## amorphous InGaZnO4 with a low mass density of 5.24 g cm⁻³, In atom (bonded to 6 O; 3.74 Å from the defect) at an O vacancy holding one H (charge -1; as H on metal; the missing O was bonded to 1 In, 1 Ga and 1 Zn; nearest metals In at 1.5 Å, Ga at 1.7 Å, Zn at 1.9 Å, Zn at 3.4 Å and Zn at 3.4 Å)
r2SCAN results
remark: such values missed their lab check, which had only other elements; a learned potential made the glass; metals trap two of the electrons, and in HSE06 such forms are almost never as stable as charge +1
¹¹⁵In C_Q: 165 MHz
ηQ: 0.71

## amorphous oxide with a metal composition of In:Ga:Zn = 5:1:3, In atom (bonded to 5 O; 3.83 Å from the defect) at an O vacancy (charge 0; the missing O was bonded to 3 In and 1 Zn; nearest metals Zn at 1.6 Å, In at 2.0 Å, In at 2.2 Å, In at 2.4 Å and In at 3.6 Å)
LAK on r2SCAN geometries results
remark: such values missed their lab check, which had only other elements; a learned potential made the glass; it may ionize in a larger cell
¹¹⁵In C_Q: 182 MHz

## amorphous In-Ga-O with In:Ga = 1:1, In atom (bonded to 5 O at 2.03 to 2.21 Å), defect-free, melt-quenched sample 1
r2SCAN with semicore states results
remark: such values missed their lab check, which had only other elements; a learned potential made the glass
¹¹⁵In C_Q: 285 MHz

## amorphous oxide with a metal composition of In:Ga:Zn = 10:1:1, In atom (neighbours O at 2.13, 2.16, 2.17, 2.17 and 2.64 Å; H at 1.80 Å; nearest metal In at 3.22 Å; 1.8 Å from the defect) at interstitial H (charge -1; as H on metal; nearest metals In at 1.8 Å, In at 1.8 Å, In at 3.2 Å, In at 3.3 Å and In at 3.5 Å)
r2SCAN results
remark: such values missed their lab check, which had only other elements; a learned potential made the glass; usually not the lowest form at this charge; includes a lasting rearrangement of the glass
¹¹⁵In C_Q: 233 MHz
ηQ: 0.30